Calculated properties

1. Nb in Im-3m, substrate-free layer, 0.7 nm thick, parallel to the (110) plane, 3-atomic-layer slab, ordered N adsorption on the top side at a coverage of 6.4 × 10¹⁴ atoms/cm²: RPBE on rescaled r²SCAN geometries (remark: not checked against measurements) adsorption energy per N atom (against ½ N2, negative if bound, without zero-point energy) -1.57 eV
2. amorphous InGaZnO4 cooled from the melt at 270 K/ps, Ga atom (neighbours O at 1.86, 1.86, 1.88, 2.09 and 2.14 Å; nearest metal Ga at 3.22 Å; 6.81 Å from the defect) at an O vacancy holding one H (charge 0; as H on metal; the missing O was bonded to 1 In and 2 Ga; nearest metals Ga at 1.7 Å, Ga at 1.7 Å, Zn at 2.9 Å, In at 3.4 Å and Zn at 3.5 Å): LAK on r²SCAN geometries (remark: not checked against measurements; a learned potential made the glass; the isotropic part lacks core polarization; this form is never the stable one in HSE06) isotropic ⁶⁹Ga hyperfine coupling 48.0 MHz, principal ⁶⁹Ga hyperfine value (smallest in size) 45.9 MHz, principal ⁶⁹Ga hyperfine value (middle in size) 46.0 MHz, principal ⁶⁹Ga hyperfine value (largest in size) 52.1 MHz
3. unsupported (101) nanosheet comprising 8 cationic layers of orthorhombic Pca21-Hf0.5Zr0.5O2, polar along c, Hf and Zr ordered in alternate layers, after adsorption of 3 HF on each face of the 37 Å² cell: r²SCAN+rVV10 (remark: not checked against measurements; it may have no barrier to the lower form; only metastable) mean bond length in cation layer 7 (counted from the polarization's positive face) 2.135 Å, mean bond length in cation layer 8 (counted from the polarization's positive face) 2.099 Å
4. Ge dangling bond (Ge_3≡Ge•) with added F near the SiO2/Ge(001) interface, at a depth of 1.0 Å in the Ge from interface 2: HSE (remark: one site in one model; the site was built around H, so may be tight; a lower structure may be missing; not checked against measurements) passivation reaction energy (negative if exothermic) exchanging atoms with F2 molecules (Fermi level at mid-gap of Ge) -3.20 eV, passivation reaction energy (negative if exothermic) from HF, releasing 1/2 H2 (Fermi level at mid-gap of Ge) -0.29 eV